Simulation summary

We ran r2SCAN on HSE06 geometries on Ag on In's site in bixbyite In2O3 (Ia-3) (charge +1, spin 1/2, on the In site with 6 O at a mean 2.18 Å, about Ci symmetry, nucleus: In with 6 O at 2.11 to 2.22 Å, 3.84 Å from the atom with the most spin, mean of 2 alike) (remark: the isotropic part lacks core polarization) and found that its A_iso(¹¹⁵In) is -6.31 MHz and its axial component of the ¹¹⁵In hyperfine tensor, (A∥ − a_iso)/2 is 0.66 MHz.
When the In–In complex (In_{Sn}–In_{Sn}) in rutile tin dioxide (charge 0, spin 1, about Cs symmetry, nucleus: In with 6 O at 2.07 to 2.23 Å, part of the defect, 2.23 Å from the atom with the most spin) is calculated with HSE06 (remark: the isotropic part lacks core polarization), the A_iso(¹¹⁵In) is -30.9 MHz and the axial component of the ¹¹⁵In hyperfine tensor, (A∥ − a_iso)/2 is -0.75 MHz.
We ran HSE06 on the In–Sc complex (In_{Hf}–Sc_{Hf}) in m-hafnium oxide (charge -1, spin 1/2, about C1 symmetry, nucleus: In with 7 O at 2.10 to 2.40 Å, part of the defect, 2.4 Å from the atom with the most spin) (remark: a lower, rearranged state exists; the isotropic part lacks core polarization) and found that its A_iso(¹¹⁵In) is -146 MHz and its axial component of the ¹¹⁵In hyperfine tensor, (A∥ − a_iso)/2 is 4.17 MHz.
When a Mn substitutional on In in zinc-blende indium phosphide (charge -1, spin 5/2, about Td symmetry, nucleus: In with 4 P at 2.55 to 2.56 Å, 8.35 Å from the atom with the most spin, mean of 12 alike) is calculated with r2SCAN on HSE06 geometries (remark: the isotropic part lacks core polarization; in a test radical the isotropic part was over 25% off the all-electron value), the A_iso(¹¹⁵In) is 2.40 MHz and the axial component of the ¹¹⁵In hyperfine tensor, (A∥ − a_iso)/2 is 0.11 MHz.